DFT results

We ran r²SCAN+rVV10, harmonic on TaReSi (tantalum rhenium silicide) (P6̄2m) and found that its r2SCAN-calculated lowest optical vibrational frequency at Γ (minus sign for imaginary modes) is 80 cm-1, its largest vibrational wavenumber at the Brillouin-zone centre (r2SCAN, LO shift omitted) is 474 cm-1, its lowest r2SCAN phonon frequency at zone-boundary points q = G/2 (negative if imaginary) is 48 cm-1, its r²SCAN minimum phonon frequency (negative if imaginary, otherwise set to 0) is 0 cm-1, its r²SCAN maximum phonon frequency ω_max is 515 cm-1 and its mean vibrational frequency from the r²SCAN functional is 219 cm-1.